Computed values

MoF5 adsorbed on Si-terminated tetragonal MoSi2(112) precovered with 19.4 Mo per nm², 1.24 nm² cell
functional: rev-vdW-DF2
remark: the surface itself rearranges; an adsorbed state may be short-lived; it may split as it lands
shortest Mo-Mo bond length at the adsorbate/surface interface: 2.31 Å
minimum bond length from adsorbed-species fluorine to surface molybdenum: 2.04 Å
maximum Mo–F bond distance in the adsorbate: 2.19 Å